* beta-silicon nitride, defect pair of an Al atom occupying a Si lattice site and an interstitial H atom, charge -1, spin 1/2, about Cs symmetry, nucleus: N with 2 Si at 1.70 Å and 1 Al at 1.84 Å, 2.37 Å from the atom with the most spin: PBEsol on HSE06 geometries (remark: this charge is never the stable one) isotropic ¹⁴N hyperfine coupling a 7.27 MHz, axial ¹⁴N hyperfine coupling b (A∥ = a + 2b) 4.03 MHz, net spin on the atom (in its Voronoi cell) 0.072 electrons